Simulation summary

optB86b-vdW gives HfTaSe2Te2 (space group Cm) a calculated band-gap energy of 0.00 eV. HSE06 gives the (0001) surface of Mn3Fe (space group P63/mmc) (11.7 Å film) a calculated band-gap energy of 0.00 eV. PBEsol+DMFT predicts that Bi₂AgCu₃O₈ (space group P1̄, #2) has a calculated band-gap energy of 0.00 eV. PBEsol gives a (110)-oriented film of AlZnIr₂ (about 13 Å thick) a calculated band-gap energy of 0.00 eV. HSE06 predicts that a (101̄0)-oriented film of ZnAgHf (about 13 Å thick (on the ordered crystal's own axes)) has a calculated band-gap energy of 0.00 eV. r2SCAN gives AlIrTa (space group P6̄2m, #189) a calculated band-gap energy of 0.00 eV. HSE06 predicts that the (110) surface of YScIrZn (space group F-43m) (9.5 Å film) has a calculated band-gap energy of 0.00 eV. LDA predicts that the (11-20) surface of LiSrP (space group P-6m2) (10.6 Å film) has a calculated band-gap energy of 0.41 eV. HSE03+SOC predicts that the (010) Tl₅F₃Br₂ surface (space group C2/m, #12) (8.6 Å film) has a calculated band-gap energy of 3.22 eV. r2SCAN predicts that AuIn2Sn2Sb (space group R-3m) has a calculated band-gap energy of 0.00 eV. HSE12 predicts that the (112̄0) In₂Pt₄YCa surface (space group P6̄m2, #187) (11.3 Å film) has a calculated band-gap energy of 0.00 eV. HSE06 predicts that GaAlPtRh₂IrMn₂ (space group I2₁2₁2₁, #24) has a calculated band-gap energy of 0.00 eV. BEEF-vdW predicts that Pd₂Te₃ (space group R3̄m, #166) has a calculated band-gap energy of 0.00 eV. r2SCAN predicts that ordered PbGe₄Se₁.₅S₀.₅Te₃ (space group Cm, #8) has a calculated band-gap energy of 0.60 eV. HISS gives the (110) ordered Sc₀.₅In₀.₂₅Al₀.₂₅N surface (space group P4mm, #99) (4.5 Å film) a calculated band-gap energy of 2.82 eV. HSEsol gives the (0001) surface of Pd (space group R-3m) (20.4 Å film) a calculated band-gap energy of 0.00 eV. Measurements on bulk Pd (phase not stated) find a band gap of 0 eV (a metal, no gap).